Compound, Space group, System, Method, Result
ZrCr2MnO8, Cm, -, HSE03, largest spin moment on one atom 2.624 μB
SrWF6, Fm-3m, input cell with Fm-3m symmetry, vdW-DF-cx, volume 21.0 Å³ per atom